Within PET-OMat-S (machine-learned potential), trigonal Al4B7GaN12 in No. 156 is found to have an elastic stiffness c44 of 143.5 GPa, a highest Γ-point phonon frequency of the simulation cell of 1106 cm^-1, a ΔH_mix relative to AlB2N3 (P3m1) and AlGa2N3 (P3m1) of 59.78 meV per atom, a polycrystalline Poisson's ratio ν (Hill average) of 0.236, an empirical-model Hv of 24.74 GPa and a longitudinal wave speed cL in a polycrystal of 11.38 km s⁻¹.
tetragonal AlMnNiPd in No. 99 was studied in PET-OMat-S (machine-learned potential), where its elastic stiffness c44 equals 91.47 GPa, its polycrystalline Poisson's ratio ν (Hill average) equals 0.353, its longitudinal wave speed cL in a polycrystal equals 5.184 km s⁻¹, its transverse elastic wave velocity in the polycrystal equals 2.467 km s⁻¹ and its θD from the mean sound velocity equals 347.4 K.
Within MACE-MPA-0 (machine-learned potential), rhombohedral AgAuIn in No. 160 is found to have an elastic stiffness c44 of 21.04 GPa, a polycrystalline Poisson's ratio ν (Hill average) of 0.416, a longitudinal wave speed cL in a polycrystal of 2.607 km s⁻¹, a transverse elastic wave velocity in the polycrystal of 0.988 km s⁻¹ and a θD from the mean sound velocity of 122.4 K.
Within PET-OMat-S (machine-learned potential), trigonal AlInN2 in No. 156 is found to have an elastic stiffness c44 of 69.17 GPa.
rhombohedral Al2O6ScY in No. 146 was studied in DFT-LDA, where its elastic stiffness c44 equals 91.18 GPa, its highest Γ-point phonon frequency of the simulation cell equals 735.3 cm^-1, its ΔH_mix relative to YAl3O6 (R3) and YSc3O6 (R3) equals 65.45 meV per atom, its polycrystalline Poisson's ratio ν (Hill average) equals 0.294, its longitudinal wave speed cL in a polycrystal equals 8.393 km s⁻¹ and its transverse elastic wave velocity in the polycrystal equals 4.535 km s⁻¹.
Within PBEsol+D3(BJ), tetragonal Cl2ILi3 in No. 139 is found to have an elastic stiffness c44 of 13.39 GPa, a polycrystalline Poisson's ratio ν (Hill average) of 0.258, a longitudinal wave speed cL in a polycrystal of 4.178 km s⁻¹, a transverse elastic wave velocity in the polycrystal of 2.384 km s⁻¹ and a θD from the mean sound velocity of 296.3 K.
rhombohedral BiSbSeTe2 in No. 160 was studied in PET-OMat-S+D3(BJ) (machine-learned potential), where its elastic stiffness c44 equals 31.31 GPa and its polycrystalline Poisson's ratio ν (Hill average) equals 0.285.
Within MACE-MPA-0 (machine-learned potential), LaScAlGaO6 in R3 is found to have an elastic stiffness c44 of 73.88 GPa, a highest Γ-point phonon frequency of the simulation cell of 683.4 cm^-1, a ΔH_mix relative to LaAl2GaO6 (R3) and LaSc2GaO6 (R3) of -38.58 meV per atom, a polycrystalline Poisson's ratio ν (Hill average) of 0.286, a longitudinal wave speed cL in a polycrystal of 7.099 km s⁻¹ and a transverse elastic wave velocity in the polycrystal of 3.885 km s⁻¹.
Within DFT (PBE), rhombohedral AlInO3 in No. 161 is found to have an elastic stiffness c44 of 84.00 GPa, a polycrystalline Poisson's ratio ν (Hill average) of 0.263, a longitudinal wave speed cL in a polycrystal of 7.005 km s⁻¹, a transverse elastic wave velocity in the polycrystal of 3.974 km s⁻¹ and a θD from the mean sound velocity of 599.8 K.
trigonal Co3Zn2 in No. 156 was studied in PET-OMat-S (machine-learned potential), where its elastic stiffness c44 equals 57.07 GPa.
trigonal CdInSb2Sr in No. 156 was studied in MACE-MPA-0 (machine-learned potential), where its elastic stiffness c44 equals 18.00 GPa and its polycrystalline Poisson's ratio ν (Hill average) equals 0.346.
trigonal CGe3 in No. 156 was studied in PET-OMat-S (machine-learned potential), where its elastic stiffness c44 equals 46.27 GPa, its polycrystalline Poisson's ratio ν (Hill average) equals 0.276, its empirical-model Hv equals 6.504 GPa, its longitudinal wave speed cL in a polycrystal equals 5.060 km s⁻¹, its transverse elastic wave velocity in the polycrystal equals 2.816 km s⁻¹ and its θD from the mean sound velocity equals 359.1 K.
CoAgCu2 in P-6m2 was studied in MACE-MPA-0 (machine-learned potential), where its elastic stiffness c44 equals 29.98 GPa, its polycrystalline Poisson's ratio ν (Hill average) equals 0.349, its longitudinal wave speed cL in a polycrystal equals 4.314 km s⁻¹, its transverse elastic wave velocity in the polycrystal equals 2.075 km s⁻¹ and its θD from the mean sound velocity equals 292.1 K.
rhombohedral MgSe2Zn in No. 160 was studied in SevenNet-0 (machine-learned potential), where its elastic stiffness c44 equals 16.85 GPa.
Within DFT (PBE), cubic Na3SbSe4 (remark: doubtful) is found to have an elastic stiffness c44 of 3.03 GPa, a transverse elastic wave velocity in the polycrystal of 1.101 km s⁻¹ and a θD from the mean sound velocity of 123.3 K.
InGa2Al2As5 in R3m was studied in PET-OMat-S+D3(BJ) (machine-learned potential), where its elastic stiffness c44 equals 31.15 GPa, its polycrystalline Poisson's ratio ν (Hill average) equals 0.272 and its empirical-model Hv equals 5.314 GPa.